Relaxed structures from a DFT study of these cases, among others:
- the reaction HF(g) → HF(surface, split or whole) on a rearranged form of amorphous Si3N4 with F and NH, after adsorbing 0.9 HF per nm²
- the removal of one surface atom as SiF4(g) on a rearranged form of amorphous Si3N4 with F and NH, after adsorbing 0.9 HF per nm²
- the removal of one surface atom as NH3(g) on a rearranged form of amorphous Si3N4 with F and NH, after adsorbing 0.9 HF per nm²
- the reaction HF(g) → HF(surface, split or whole) on a rearranged form of amorphous Si3N4 with F and NH, after adsorbing 1.7 HF per nm²
- the removal of one surface atom as SiF4(g) on a rearranged form of amorphous Si3N4 with F and NH, after adsorbing 1.7 HF per nm²
- the removal of one surface atom as NH3(g) on a rearranged form of amorphous Si3N4 with F and NH, after adsorbing 1.7 HF per nm²
- the reaction HF(g) → HF(surface, split or whole) on a rearranged form of amorphous Si3N4 with F and NH, after adsorbing 3.4 HF per nm²
- the removal of one surface atom as SiF4(g) on a rearranged form of amorphous Si3N4 with F and NH, after adsorbing 3.4 HF per nm²

They can include metastable forms and reference structures, such as a clean host or a free molecule. Learned potentials proposed many of the starting structures, and made any amorphous part.

The starting surface (F5H18N41Si31), relaxed in r2SCAN+rVV10 with the first 39 atoms held:
95
Lattice="10.7284 0 0 0.5929 10.8538 0 0 0 28" pbc="T T F"
H 2.188 4.547 2
H 5.754 2.33 2.18
H 10.494 4.261 2.169
H 3.997 7.335 2.398
H 6.981 8.052 2.418
H 3.483 2.948 2.589
H 6.258 10.457 2.727
H 5.228 4.859 2.786
Si 1.007 4.577 2.898
H 1.956 8.568 3.009
H 10.335 1.802 3.178
N 3.734 6.919 3.282
Si 5.192 1.868 3.478
N 3.711 2.662 3.536
N 8.811 6.255 3.483
H 2.967 10.382 3.474
N 5.474 0.144 3.553
H 8.732 0.884 3.605
H 11.187 8.916 3.608
N 0.959 6.191 3.706
Si 7.428 7.49 3.714
N 8.138 0.096 3.828
Si 4.791 5.75 3.882
Si 2.231 7.385 3.867
N 10.335 8.554 4.019
N 1.193 3.546 4.276
Si 10.277 6.88 4.401
N 3.258 10.443 4.433
Si 10.619 2.415 4.501
N 6.178 6.616 4.522
Si 6.697 0.455 4.707
N 6.376 2.136 4.84
Si 2.889 3.427 4.774
Si 9.291 9.658 4.783
Si 8.696 4.95 4.914
N 7.897 8.588 4.904
N 9.094 3.269 4.985
N 3.942 4.813 5.137
N 2.371 7.853 5.543
Si 2.185 0.792 5.596
N 0.47 1.087 5.577
Si 3.488 9.244 5.63
Si 7.532 2.996 5.776
N 9.807 5.949 5.784
N 7.278 4.71 5.918
N 3.066 2.228 6.014
N 5.027 8.709 6.082
Si 6.719 8.973 6.11
Si 6.454 6.215 6.22
N 7.041 10.666 6.292
N 9.616 10.389 6.393
N 3.145 10.495 6.806
Si 3.996 5.047 6.856
Si 10.546 0.067 6.977
Si 1.994 7.043 7.149
N 7.119 7.622 7.144
Si 7.767 0.394 7.223
N 8.13 2.114 7.15
N 2.375 5.309 7.332
N 5.053 6.295 7.251
Si 10.038 5.641 7.432
N 4.689 3.694 7.62
Si 3.684 2.354 7.671
Si 4.78 7.985 7.705
N 10.582 4.013 7.755
N 0.392 6.911 7.817
N 0.809 9.505 7.878
Si 9.539 2.644 8.099
N 3.083 8.007 8.18
N 10.518 1.241 8.29
Si 4.007 10.587 8.261
N 4.489 1.045 8.382
H 5.231 3.907 8.447
Si 1.484 4.184 8.351
N 8.632 5.749 8.415
N 2.217 2.63 8.597
Si 7.859 7.235 8.635
Si 10.637 8.288 8.732
N 5.247 9.411 8.671
N 7.264 0.084 8.84
Si 2.055 9.205 9.046
N 9.006 8.363 9.126
H 8.634 5.115 9.206
Si 6.185 10.804 9.159
Si 1.242 1.354 9.28
H 8.673 9.29 9.384
N 2.75 10.73 9.428
F 8.88 2.977 9.524
H 7.755 0.577 9.581
F 1.379 4.855 9.795
F 6.744 7.085 9.762
N 0.965 8.465 10.099
F 5.534 0.136 10.731
F 0.746 1.815 10.707
H 1.15 7.747 10.782

The starting surface (F5H18N41Si31), relaxed in r2SCAN+rVV10 with the first 39 atoms held:
95
Lattice="10.7284 0 0 0.5929 10.8538 0 0 0 28" pbc="T T F"
H 2.188 4.547 2
H 5.754 2.33 2.18
H 10.494 4.261 2.169
H 3.997 7.335 2.398
H 6.981 8.052 2.418
H 3.483 2.948 2.589
H 6.258 10.457 2.727
H 5.228 4.859 2.786
Si 1.007 4.577 2.898
H 1.956 8.568 3.009
H 10.335 1.802 3.178
N 3.734 6.919 3.282
Si 5.192 1.868 3.478
N 3.711 2.662 3.536
N 8.811 6.255 3.483
H 2.967 10.382 3.474
N 5.474 0.144 3.553
H 8.732 0.884 3.605
H 11.187 8.916 3.608
N 0.959 6.191 3.706
Si 7.428 7.49 3.714
N 8.138 0.096 3.828
Si 4.791 5.75 3.882
Si 2.231 7.385 3.867
N 10.335 8.554 4.019
N 1.193 3.546 4.276
Si 10.277 6.88 4.401
N 3.258 10.443 4.433
Si 10.619 2.415 4.501
N 6.178 6.616 4.522
Si 6.697 0.455 4.707
N 6.376 2.136 4.84
Si 2.889 3.427 4.774
Si 9.291 9.658 4.783
Si 8.696 4.95 4.914
N 7.897 8.588 4.904
N 9.094 3.269 4.985
N 3.942 4.813 5.137
N 2.371 7.853 5.543
Si 2.266 0.799 5.617
N 0.542 1.137 5.559
Si 3.482 9.263 5.637
Si 7.495 3.032 5.816
N 9.792 5.961 5.793
N 7.267 4.738 5.882
N 3.086 2.269 6.002
N 4.979 8.641 6.031
Si 6.64 8.916 6.037
Si 6.42 6.197 6.212
N 7.104 10.531 6.347
N 9.643 10.512 6.313
Si 3.924 5.097 6.827
N 3.422 10.565 6.81
Si 10.525 0.255 6.892
Si 1.954 7.072 7.111
N 7.06 7.576 7.067
N 5.008 6.293 7.242
N 2.298 5.34 7.285
N 7.785 2.449 7.419
Si 10.017 5.752 7.461
Si 8.427 10.325 7.517
Si 3.658 2.457 7.631
N 4.649 3.802 7.638
Si 4.684 7.945 7.637
N 0.954 9.68 7.626
N 11.096 7.055 7.746
N 10.496 4.11 7.833
N 3.023 7.999 8.148
N 4.747 1.268 8.22
N 10.482 1.361 8.25
Si 9.422 2.743 8.233
Si 1.429 4.244 8.348
Si 4.371 10.708 8.266
Si 10.634 8.566 8.444
N 8.952 8.857 8.376
Si 6.464 1.747 8.485
H 4.993 4.09 8.548
N 8.706 6.022 8.537
Si 7.918 7.509 8.507
N 2.209 2.709 8.567
N 5.271 9.273 8.617
N 7.375 0.381 8.888
Si 2.124 9.364 8.864
Si 1.271 1.399 9.21
H 8.637 5.407 9.337
N 2.927 10.844 9.314
H 5.516 9.125 9.587
F 6.31 2.774 9.691
F 8.974 3.04 9.731
F 1.402 4.935 9.786
F 7.029 7.56 9.835
H 8.008 10.774 9.783
N 0.857 8.784 9.883
H 0.96 8.099 10.617
F 0.793 1.781 10.666

The surface at one coverage (F6H19N41Si31), relaxed in r2SCAN+rVV10 with the first 39 atoms held:
97
Lattice="10.7284 0 0 0.5929 10.8538 0 0 0 28" pbc="T T F"
H 2.188 4.547 2
H 5.754 2.33 2.18
H 10.494 4.261 2.169
H 3.997 7.335 2.398
H 6.981 8.052 2.418
H 3.483 2.948 2.589
H 6.258 10.457 2.727
H 5.228 4.859 2.786
Si 1.007 4.577 2.898
H 1.956 8.568 3.009
H 10.335 1.802 3.178
N 3.734 6.919 3.282
Si 5.192 1.868 3.478
N 3.711 2.662 3.536
N 8.811 6.255 3.483
H 2.967 10.382 3.474
N 5.474 0.144 3.553
H 8.732 0.884 3.605
H 11.187 8.916 3.608
N 0.959 6.191 3.706
Si 7.428 7.49 3.714
N 8.138 0.096 3.828
Si 4.791 5.75 3.882
Si 2.231 7.385 3.867
N 10.335 8.554 4.019
N 1.193 3.546 4.276
Si 10.277 6.88 4.401
N 3.258 10.443 4.433
Si 10.619 2.415 4.501
N 6.178 6.616 4.522
Si 6.697 0.455 4.707
N 6.376 2.136 4.84
Si 2.889 3.427 4.774
Si 9.291 9.658 4.783
Si 8.696 4.95 4.914
N 7.897 8.588 4.904
N 9.094 3.269 4.985
N 3.942 4.813 5.137
N 2.371 7.853 5.543
Si 2.213 0.776 5.625
N 0.489 1.08 5.585
Si 3.513 9.248 5.634
Si 7.536 2.998 5.77
N 9.81 5.942 5.783
N 7.281 4.705 5.915
N 3.066 2.234 6.007
N 5.037 8.678 6.102
Si 6.733 8.958 6.143
Si 6.468 6.207 6.215
N 7.029 10.666 6.304
N 9.59 10.414 6.407
Si 3.975 5.048 6.844
N 3.3 10.509 6.831
Si 10.524 0.102 6.96
N 8.133 2.135 7.146
Si 1.937 7.024 7.118
N 7.183 7.571 7.102
Si 7.737 0.414 7.248
N 5.059 6.265 7.244
N 2.342 5.298 7.299
Si 10.012 5.651 7.44
Si 3.658 2.383 7.646
N 4.665 3.712 7.62
Si 4.674 7.898 7.661
N 10.57 4.023 7.759
N 11.078 6.941 7.806
N 0.844 9.535 7.803
Si 9.54 2.652 8.111
N 3.012 7.936 8.154
N 10.526 1.246 8.297
Si 1.469 4.187 8.344
Si 4.202 10.572 8.308
N 4.562 1.114 8.358
H 5.205 3.925 8.449
N 8.629 5.763 8.45
N 2.213 2.635 8.592
Si 7.863 7.26 8.622
Si 10.629 8.356 8.689
N 5.217 9.205 8.68
N 7.294 0.277 8.926
Si 2.086 9.23 8.969
N 8.989 8.439 9.069
H 8.637 5.134 9.245
Si 1.278 1.328 9.264
H 8.615 9.322 9.409
N 2.845 10.724 9.393
H 8.06 0.554 9.543
Si 5.865 1.083 9.45
F 8.917 2.975 9.55
H 5.342 9.042 9.675
F 1.388 4.865 9.785
F 6.764 7.142 9.776
F 6.178 2.573 9.89
N 0.957 8.563 10.046
F 0.798 1.75 10.709
F 5.404 0.352 10.779
H 1.119 7.866 10.757

The surface at one coverage (F6H19N41Si31), relaxed in r2SCAN+rVV10 with the first 39 atoms held:
97
Lattice="10.7284 0 0 0.5929 10.8538 0 0 0 28" pbc="T T F"
H 2.188 4.547 2
H 5.754 2.33 2.18
H 10.494 4.261 2.169
H 3.997 7.335 2.398
H 6.981 8.052 2.418
H 3.483 2.948 2.589
H 6.258 10.457 2.727
H 5.228 4.859 2.786
Si 1.007 4.577 2.898
H 1.956 8.568 3.009
H 10.335 1.802 3.178
N 3.734 6.919 3.282
Si 5.192 1.868 3.478
N 3.711 2.662 3.536
N 8.811 6.255 3.483
H 2.967 10.382 3.474
N 5.474 0.144 3.553
H 8.732 0.884 3.605
H 11.187 8.916 3.608
N 0.959 6.191 3.706
Si 7.428 7.49 3.714
N 8.138 0.096 3.828
Si 4.791 5.75 3.882
Si 2.231 7.385 3.867
N 10.335 8.554 4.019
N 1.193 3.546 4.276
Si 10.277 6.88 4.401
N 3.258 10.443 4.433
Si 10.619 2.415 4.501
N 6.178 6.616 4.522
Si 6.697 0.455 4.707
N 6.376 2.136 4.84
Si 2.889 3.427 4.774
Si 9.291 9.658 4.783
Si 8.696 4.95 4.914
N 7.897 8.588 4.904
N 9.094 3.269 4.985
N 3.942 4.813 5.137
N 2.371 7.853 5.543
Si 2.147 0.764 5.624
N 0.437 1.176 5.631
Si 3.437 9.261 5.605
Si 7.495 3.005 5.712
N 9.954 5.831 5.707
N 7.249 4.655 5.751
N 4.966 8.682 5.863
N 3.017 2.208 6.015
Si 6.594 9.117 6.129
Si 6.676 6.111 6.292
N 6.989 10.747 6.289
N 9.856 10.057 6.433
Si 3.952 5.105 6.833
N 3.112 10.48 6.825
Si 10.395 0.395 6.996
Si 1.932 7.222 7.108
N 7.359 2.314 7.228
N 5.189 6.218 7.188
N 2.32 5.534 7.301
Si 9.862 6.12 7.346
Si 4.814 7.868 7.403
N 8.129 6.51 7.484
Si 6.295 0.984 7.633
N 10.966 7.48 7.553
Si 3.49 2.325 7.701
N 4.388 3.752 7.738
N 6.401 8.471 7.757
Si 10.287 9.032 7.848
N 3.17 8.103 8.034
N 10.011 1.659 8.189
N 0.934 10.046 8.163
N 4.681 1.14 8.296
N 10.551 4.874 8.319
Si 2.649 9.775 8.292
H 5.103 3.88 8.438
Si 8.383 2.013 8.545
N 1.939 2.798 8.537
Si 1.527 4.563 8.501
Si 7.675 7.714 8.589
N 8.893 8.878 8.943
N 7.399 0.694 8.964
H 9.979 4.565 9.095
Si 0.56 2.08 9.278
F 8.313 3.186 9.613
N 3.529 10.363 9.632
Si 4.477 0.261 9.826
F 2.011 5.094 9.922
Si 8.061 10.149 9.873
F 7.128 7.135 9.972
N 6.378 9.983 10.197
F 0.848 0.918 10.304
F 10.758 3.165 10.317
H 3.054 10.262 10.521
H 6.034 9.166 10.689
N 4.339 1.251 11.199
F 8.925 10.333 11.188
H 3.65 1.983 11.275
H 5.135 1.421 11.792

The surface at one coverage (F6H19N41Si31), relaxed in r2SCAN+rVV10 with the first 39 atoms held:
97
Lattice="10.7284 0 0 0.5929 10.8538 0 0 0 28" pbc="T T F"
H 2.188 4.547 2
H 5.754 2.33 2.18
H 10.494 4.261 2.169
H 3.997 7.335 2.398
H 6.981 8.052 2.418
H 3.483 2.948 2.589
H 6.258 10.457 2.727
H 5.228 4.859 2.786
Si 1.007 4.577 2.898
H 1.956 8.568 3.009
H 10.335 1.802 3.178
N 3.734 6.919 3.282
Si 5.192 1.868 3.478
N 3.711 2.662 3.536
N 8.811 6.255 3.483
H 2.967 10.382 3.474
N 5.474 0.144 3.553
H 8.732 0.884 3.605
H 11.187 8.916 3.608
N 0.959 6.191 3.706
Si 7.428 7.49 3.714
N 8.138 0.096 3.828
Si 4.791 5.75 3.882
Si 2.231 7.385 3.867
N 10.335 8.554 4.019
N 1.193 3.546 4.276
Si 10.277 6.88 4.401
N 3.258 10.443 4.433
Si 10.619 2.415 4.501
N 6.178 6.616 4.522
Si 6.697 0.455 4.707
N 6.376 2.136 4.84
Si 2.889 3.427 4.774
Si 9.291 9.658 4.783
Si 8.696 4.95 4.914
N 7.897 8.588 4.904
N 9.094 3.269 4.985
N 3.942 4.813 5.137
N 2.371 7.853 5.543
Si 2.12 0.763 5.61
N 0.432 1.148 5.564
Si 3.467 9.275 5.669
Si 7.444 3.073 5.764
N 9.859 5.921 5.804
N 7.286 4.768 5.887
N 3.016 2.2 5.998
Si 6.486 6.245 6.219
N 5.026 8.796 6.249
Si 6.748 8.976 6.158
N 7.1 10.653 6.307
N 9.901 9.967 6.403
Si 3.966 5.075 6.827
N 2.983 10.477 6.821
Si 10.387 0.356 6.949
Si 1.935 7.189 7.144
N 7.207 7.596 7.121
N 5.063 6.268 7.204
N 7.308 2.368 7.274
N 2.399 5.475 7.406
Si 10.142 5.892 7.493
Si 6.419 0.925 7.611
Si 3.708 2.273 7.599
H 10.46 2.584 7.582
N 4.612 3.698 7.552
N 11.023 7.399 7.644
Si 4.621 7.852 7.653
N 9.961 1.741 7.86
Si 10.28 8.977 7.852
N 2.983 8.165 8.109
N 4.82 1.065 8.21
N 10.869 4.481 8.213
N 0.811 10.088 8.247
H 5.289 3.86 8.283
Si 2.512 9.867 8.34
Si 8.444 2.014 8.501
N 8.746 5.947 8.478
Si 1.787 4.318 8.587
N 2.364 2.641 8.682
Si 7.935 7.411 8.653
N 7.554 0.645 8.919
H 10.252 4.092 8.919
N 8.859 8.837 8.919
F 5.324 8.351 8.968
H 8.793 5.396 9.324
F 8.542 3.137 9.632
N 3.33 10.742 9.571
Si 4.469 0.322 9.766
Si 8.08 10.118 9.862
F 7.12 7.186 10.009
Si 2.38 1.549 10.054
F 2.083 4.873 10.054
N 6.382 10.157 10.27
N 3.903 1.551 10.853
F 1.077 1.799 10.902
H 6.06 9.402 10.868
H 4.424 2.352 11.173
F 8.899 10.206 11.211

The surface at one coverage (F7H20N41Si31), relaxed in r2SCAN+rVV10 with the first 39 atoms held:
99
Lattice="10.7284 0 0 0.5929 10.8538 0 0 0 28" pbc="T T F"
H 2.188 4.547 2
H 5.754 2.33 2.18
H 10.494 4.261 2.169
H 3.997 7.335 2.398
H 6.981 8.052 2.418
H 3.483 2.948 2.589
H 6.258 10.457 2.727
H 5.228 4.859 2.786
Si 1.007 4.577 2.898
H 1.956 8.568 3.009
H 10.335 1.802 3.178
N 3.734 6.919 3.282
Si 5.192 1.868 3.478
N 3.711 2.662 3.536
N 8.811 6.255 3.483
H 2.967 10.382 3.474
N 5.474 0.144 3.553
H 8.732 0.884 3.605
H 11.187 8.916 3.608
N 0.959 6.191 3.706
Si 7.428 7.49 3.714
N 8.138 0.096 3.828
Si 4.791 5.75 3.882
Si 2.231 7.385 3.867
N 10.335 8.554 4.019
N 1.193 3.546 4.276
Si 10.277 6.88 4.401
N 3.258 10.443 4.433
Si 10.619 2.415 4.501
N 6.178 6.616 4.522
Si 6.697 0.455 4.707
N 6.376 2.136 4.84
Si 2.889 3.427 4.774
Si 9.291 9.658 4.783
Si 8.696 4.95 4.914
N 7.897 8.588 4.904
N 9.094 3.269 4.985
N 3.942 4.813 5.137
N 2.371 7.853 5.543
N 0.433 1.195 5.449
Si 2.099 0.805 5.516
Si 3.262 9.318 5.745
Si 7.524 3.026 5.804
N 9.834 5.946 5.789
N 7.255 4.733 5.866
N 3.075 2.164 5.975
Si 6.619 8.988 6.055
Si 6.413 6.204 6.203
N 4.886 8.978 6.239
N 9.951 10.186 6.414
N 7.326 10.523 6.367
N 2.36 10.45 6.734
Si 0.095 0.156 6.79
Si 3.956 5.072 6.832
N 6.995 7.619 7.063
N 4.978 6.341 7.193
Si 1.963 7.055 7.155
N 2.34 5.321 7.311
N 7.919 2.367 7.358
Si 10.059 5.664 7.442
Si 3.767 2.317 7.577
N 4.703 3.73 7.555
Si 8.646 10.159 7.572
Si 4.712 8.008 7.697
N 10.591 4.017 7.804
N 0.404 6.984 7.876
N 3.018 8.018 8.133
N 4.912 1.171 8.194
N 10.669 1.212 8.174
Si 9.568 2.599 8.165
Si 1.517 4.17 8.345
N 8.615 5.844 8.343
Si 6.652 1.664 8.439
H 5.095 3.959 8.464
Si 7.87 7.366 8.487
N 8.926 8.694 8.524
N 2.346 2.653 8.554
N 7.585 0.316 8.883
N 5.321 9.103 8.929
Si 10.468 8.081 9.04
Si 1.445 1.312 9.137
H 8.602 5.306 9.203
N 0.841 9.38 9.189
Si 4.891 10.763 9.215
Si 2.536 9.194 9.316
N 3.158 10.826 9.3
F 6.481 2.722 9.619
F 9.147 2.831 9.681
F 1.454 4.821 9.804
F 6.987 7.196 9.811
H 5.658 8.685 9.79
H 11.19 10.1 9.799
H 8.127 10.725 9.787
N 10.17 7.22 10.481
F 4.972 0.159 10.642
F 0.891 1.613 10.595
F 2.94 8.586 10.734
H 10.825 6.508 10.771
H 9.742 7.668 11.277

The surface at one coverage (F7H20N41Si31), relaxed in r2SCAN+rVV10 with the first 39 atoms held:
99
Lattice="10.7284 0 0 0.5929 10.8538 0 0 0 28" pbc="T T F"
H 2.188 4.547 2
H 5.754 2.33 2.18
H 10.494 4.261 2.169
H 3.997 7.335 2.398
H 6.981 8.052 2.418
H 3.483 2.948 2.589
H 6.258 10.457 2.727
H 5.228 4.859 2.786
Si 1.007 4.577 2.898
H 1.956 8.568 3.009
H 10.335 1.802 3.178
N 3.734 6.919 3.282
Si 5.192 1.868 3.478
N 3.711 2.662 3.536
N 8.811 6.255 3.483
H 2.967 10.382 3.474
N 5.474 0.144 3.553
H 8.732 0.884 3.605
H 11.187 8.916 3.608
N 0.959 6.191 3.706
Si 7.428 7.49 3.714
N 8.138 0.096 3.828
Si 4.791 5.75 3.882
Si 2.231 7.385 3.867
N 10.335 8.554 4.019
N 1.193 3.546 4.276
Si 10.277 6.88 4.401
N 3.258 10.443 4.433
Si 10.619 2.415 4.501
N 6.178 6.616 4.522
Si 6.697 0.455 4.707
N 6.376 2.136 4.84
Si 2.889 3.427 4.774
Si 9.291 9.658 4.783
Si 8.696 4.95 4.914
N 7.897 8.588 4.904
N 9.094 3.269 4.985
N 3.942 4.813 5.137
N 2.371 7.853 5.543
Si 2.128 0.752 5.61
N 0.416 1.137 5.587
Si 3.485 9.247 5.623
Si 7.484 3.036 5.797
N 9.839 5.916 5.79
N 7.279 4.746 5.912
N 3.034 2.18 5.973
Si 6.739 8.994 6.137
Si 6.472 6.247 6.235
N 5.032 8.795 6.177
N 7.093 10.657 6.324
N 9.86 9.968 6.391
Si 4 5.122 6.845
N 2.992 10.425 6.794
Si 10.416 0.284 6.955
Si 1.968 7.154 7.114
N 7.196 7.628 7.112
N 7.578 2.182 7.269
N 2.4 5.48 7.342
N 5.066 6.36 7.269
Si 10.119 5.844 7.472
Si 3.693 2.336 7.583
N 4.611 3.743 7.592
N 11.043 7.311 7.571
Si 6.46 0.874 7.689
Si 4.703 8.035 7.73
Si 10.287 8.843 7.726
N 3.003 8.117 8.125
N 0.792 9.895 8.128
N 4.775 1.106 8.191
N 10.858 4.493 8.206
N 10.312 1.482 8.258
Si 2.435 9.755 8.251
N 8.705 5.909 8.447
H 5.104 3.91 8.497
Si 1.774 4.378 8.524
Si 8.656 1.824 8.587
N 2.261 2.697 8.551
Si 7.926 7.386 8.614
H 10.229 3.963 8.791
N 8.993 8.7 8.891
N 5.272 9.217 8.947
N 7.558 0.532 9.027
Si 1.199 1.511 9.205
H 8.763 5.337 9.279
Si 4.678 10.843 9.314
N 2.324 0.112 9.377
F 8.657 2.983 9.694
H 5.535 8.788 9.832
F 6.934 7.197 9.855
Si 8.636 10.026 9.908
F 2.174 4.934 9.965
N 5.718 4.14 10.248
H 6.036 5.091 10.4
F 0.691 1.973 10.628
H 6.458 3.525 10.567
F 9.914 10.458 10.733
F 4.638 0.284 10.767
H 4.925 3.995 10.864
F 7.565 9.563 10.968

The surface at one coverage (F7H20N41Si31), relaxed in r2SCAN+rVV10 with the first 39 atoms held:
99
Lattice="10.7284 0 0 0.5929 10.8538 0 0 0 28" pbc="T T F"
H 2.188 4.547 2
H 5.754 2.33 2.18
H 10.494 4.261 2.169
H 3.997 7.335 2.398
H 6.981 8.052 2.418
H 3.483 2.948 2.589
H 6.258 10.457 2.727
H 5.228 4.859 2.786
Si 1.007 4.577 2.898
H 1.956 8.568 3.009
H 10.335 1.802 3.178
N 3.734 6.919 3.282
Si 5.192 1.868 3.478
N 3.711 2.662 3.536
N 8.811 6.255 3.483
H 2.967 10.382 3.474
N 5.474 0.144 3.553
H 8.732 0.884 3.605
H 11.187 8.916 3.608
N 0.959 6.191 3.706
Si 7.428 7.49 3.714
N 8.138 0.096 3.828
Si 4.791 5.75 3.882
Si 2.231 7.385 3.867
N 10.335 8.554 4.019
N 1.193 3.546 4.276
Si 10.277 6.88 4.401
N 3.258 10.443 4.433
Si 10.619 2.415 4.501
N 6.178 6.616 4.522
Si 6.697 0.455 4.707
N 6.376 2.136 4.84
Si 2.889 3.427 4.774
Si 9.291 9.658 4.783
Si 8.696 4.95 4.914
N 7.897 8.588 4.904
N 9.094 3.269 4.985
N 3.942 4.813 5.137
N 2.371 7.853 5.543
Si 2.132 0.759 5.614
N 0.439 1.145 5.567
Si 3.484 9.261 5.647
Si 7.426 3.062 5.807
N 9.857 5.918 5.795
N 7.285 4.767 5.911
N 3.023 2.2 5.994
Si 6.747 8.983 6.139
Si 6.482 6.262 6.233
N 5.038 8.791 6.183
N 7.098 10.65 6.309
N 9.891 9.948 6.373
Si 4.011 5.113 6.846
N 3.015 10.462 6.817
Si 10.349 0.355 6.913
Si 2.003 7.175 7.139
N 7.225 7.617 7.107
N 7.242 2.324 7.323
N 5.076 6.348 7.271
N 2.432 5.477 7.407
Si 10.166 5.868 7.471
Si 3.703 2.299 7.598
H 10.38 2.56 7.592
N 4.64 3.711 7.554
N 11.085 7.352 7.593
Si 6.375 0.86 7.651
Si 4.711 8.022 7.728
Si 10.35 8.909 7.741
N 9.862 1.711 7.809
N 3.013 8.182 8.133
N 4.746 1.033 8.198
N 10.875 4.453 8.178
N 0.786 10.077 8.176
H 5.287 3.856 8.318
Si 2.45 9.863 8.303
Si 8.379 1.946 8.543
N 8.769 5.934 8.455
N 2.355 2.676 8.643
Si 1.791 4.335 8.561
Si 7.978 7.408 8.608
H 10.266 4.066 8.891
N 9.035 8.737 8.871
N 5.427 9.103 8.921
N 7.491 0.535 8.981
H 8.782 5.362 9.287
Si 4.874 10.693 9.36
N 3.168 10.822 9.553
F 8.517 3.063 9.671
H 5.738 8.643 9.774
F 7.029 7.18 9.873
Si 8.661 10.067 9.876
Si 2.079 1.591 9.976
F 2.048 4.888 10.042
F 0.528 1.633 10.3
F 9.923 10.57 10.675
F 4.977 0.103 10.755
F 7.669 9.537 10.98
N 3.018 2.097 11.278
H 3.088 3.077 11.501
H 3.251 1.504 12.056

The surface at one coverage (F9H22N41Si31), relaxed in r2SCAN+rVV10 with the first 39 atoms held:
103
Lattice="10.7284 0 0 0.5929 10.8538 0 0 0 28" pbc="T T F"
H 2.188 4.547 2
H 5.754 2.33 2.18
H 10.494 4.261 2.169
H 3.997 7.335 2.398
H 6.981 8.052 2.418
H 3.483 2.948 2.589
H 6.258 10.457 2.727
H 5.228 4.859 2.786
Si 1.007 4.577 2.898
H 1.956 8.568 3.009
H 10.335 1.802 3.178
N 3.734 6.919 3.282
Si 5.192 1.868 3.478
N 3.711 2.662 3.536
N 8.811 6.255 3.483
H 2.967 10.382 3.474
N 5.474 0.144 3.553
H 8.732 0.884 3.605
H 11.187 8.916 3.608
N 0.959 6.191 3.706
Si 7.428 7.49 3.714
N 8.138 0.096 3.828
Si 4.791 5.75 3.882
Si 2.231 7.385 3.867
N 10.335 8.554 4.019
N 1.193 3.546 4.276
Si 10.277 6.88 4.401
N 3.258 10.443 4.433
Si 10.619 2.415 4.501
N 6.178 6.616 4.522
Si 6.697 0.455 4.707
N 6.376 2.136 4.84
Si 2.889 3.427 4.774
Si 9.291 9.658 4.783
Si 8.696 4.95 4.914
N 7.897 8.588 4.904
N 9.094 3.269 4.985
N 3.942 4.813 5.137
N 2.371 7.853 5.543
Si 2.102 0.756 5.604
N 0.398 1.128 5.612
Si 3.521 9.249 5.686
Si 7.452 3.046 5.793
N 9.843 5.954 5.794
N 7.297 4.751 5.915
N 2.989 2.205 5.993
Si 6.523 6.261 6.227
Si 6.713 8.953 6.155
N 5.03 8.729 6.303
N 9.735 10.177 6.339
N 7.042 10.627 6.285
Si 4.085 5.08 6.836
N 3.027 10.492 6.816
Si 10.345 0.297 6.992
Si 2.069 7.152 7.149
N 7.292 7.609 7.13
H 9.276 9.63 7.062
N 5.154 6.293 7.248
N 7.343 2.238 7.286
Si 10.214 5.797 7.443
N 4.7 3.653 7.507
N 2.558 5.48 7.474
Si 6.369 0.826 7.613
Si 3.718 2.281 7.564
H 10.427 3.441 7.848
N 0.462 7.201 7.755
N 10.943 4.32 7.91
Si 4.744 7.893 7.964
N 9.92 1.583 8.087
N 3.024 8.216 8.132
N 4.757 1.044 8.171
H 5.397 3.758 8.23
N 0.831 9.983 8.204
Si 2.518 9.877 8.292
Si 1.774 4.303 8.507
N 8.851 5.882 8.471
Si 8.347 1.869 8.604
Si 8.072 7.363 8.604
N 2.412 2.666 8.678
Si 10.815 8.534 8.771
H 10.521 1.538 8.905
N 7.394 0.467 8.987
N 9.11 8.695 9.01
N 5.529 9.156 8.967
H 8.923 5.3 9.296
Si 4.948 10.724 9.361
H 3.713 6.166 9.606
N 3.235 10.831 9.561
N 4.49 6.806 9.749
F 8.396 2.94 9.772
H 5.917 8.775 9.825
F 7.141 7.153 9.899
Si 8.593 10.058 9.927
Si 2.185 1.585 9.99
F 1.894 4.902 9.992
H 5.295 6.274 10.062
F 0.753 8.272 10.196
F 0.678 1.643 10.482
H 4.201 7.417 10.508
F 9.85 10.654 10.682
F 5.003 0.251 10.751
F 7.623 9.54 11.055
F 3.02 2.041 11.244
